First-principles data

Q: What does PBE0-D3(BJ) give for the gas-phase reaction ZrMe4 + H2O → ZrMe3(OH) + CH4 (remark: not checked against measurements)?
A: The heat of reaction at 298 K (ΔH, negative if exothermic) is -179.6 kJ/mol and the entropy change of the reaction at 298 K and 1 bar is 8 J/(mol K).

Task: estimate the rev-vdW-DF2 result for the formation of TiN* and H* from adsorbed TiHN on (100)-oriented TiN with N/Ti surface termination.
Answer: transition-state Ti–H bond length for the bond being broken 3.59 Å, modulus of the imaginary harmonic frequency of the transition structure on a rigid slab 273 cm^-1, transition-state net Bader charge of the adsorbate -0.57 e and ZPE correction to Ea,fwd -0.07 eV

Task: estimate the ωB97M-V//PBE0-D3(BJ) result for the gas-phase reaction ZrCp2Me2 → ZrCpMe2 + Cp (remark: not checked against measurements).
Answer: DH_298 (bond dissociation enthalpy) 432.5 kJ/mol, ΔG_rxn at 298 K and 1 bar 359 kJ/mol, ΔG_rxn at 500 K and 1 bar 312 kJ/mol and ΔG_rxn at 700 K and 1 bar 265 kJ/mol

Q: What does r²SCAN-D4/SMD//B3LYP-D4 give for Si-Si scission by H2O(l) (Si model cluster: SiH₂(OH)-Si(SiH₃)₃) (neat H₂O, direct path not via an adduct, 3 added explicit H₂O) (remark: this method missed its lab check; the change with temperature is unreliable)?
A: The log10 of the pseudo-first-order Eyring rate constant per bond in s⁻¹ at 80 °C in pure water is 1.4 and the log10 of the pseudo-first-order Eyring rate constant per bond in s⁻¹ at 160 °C in pure water is 2.3.